AuCaAs, (11-20) film, ~11 Å thick, indexed on the ordered crystal's axes, outermost As replaced by P by GGA-PBEsol => electronic density of states near the Fermi level (within about 0.2 eV) 0.263 states/eV per atom
Al$_4$Ca (100) (I4/mmm), 10.7 Å thick film by PBEsol+D3 => electronic density of states near the Fermi level (within about 0.2 eV) 0.350 states/eV per atom
Pd$_8$Cr (110) (I4/mmm), 11.6 Å thick film by SOGGA (remark: not the ground state) => electronic density of states near the Fermi level (within about 0.2 eV) 1.665 states/eV per atom, spin polarisation of the electronic states near the Fermi level 37.45 %, maximum local spin moment 2.656 Bohr magnetons
Cr$_2$SbTe$_6$ (P$\bar{3}$1m) by r²SCAN (remark: not the ground state) => electronic density of states near the Fermi level (within about 0.2 eV) 0.524 states/eV per atom, spin polarisation of the electronic states near the Fermi level -2.46 %, G$_H$ 12.05 GPa, Hill Young's modulus E$_H$ 32.33 GPa, elastic tensor component C$_{11}$ 74.39 GPa, elastic tensor component C$_{12}$ 27.05 GPa
Ti$_4$C$_3$Bi (11$\bar{2}$0) (R$\bar{3}$m), 4.7 Å thick film by mBEEF => electronic density of states near the Fermi level (within about 0.2 eV) 0.532 states/eV per atom
Cu$_2$CeLiP$_2$ (11$\bar{2}$0) (P$\bar{3}$m1), 7.9 Å thick film by PBEsol+SOC => electronic density of states near the Fermi level (within about 0.2 eV) 1.433 states/eV per atom, maximum local spin moment 0.842 Bohr magnetons, largest absolute orbital contribution to an atom's magnetic moment 0.698 Bohr magnetons
TaZrSi (001) (I4/mmm), 14.6 Å thick film by GGA-PBEsol (remark: doubtful) => electronic density of states near the Fermi level (within about 0.2 eV) 0.617 states/eV per atom
VNb$_2$Se$_4$ (C2/m) by HSE (remark: not the ground state) => electronic density of states near the Fermi level (within about 0.2 eV) 0.200 states/eV per atom, spin polarisation of the electronic states near the Fermi level 33.58 %, maximum local spin moment 2.420 Bohr magnetons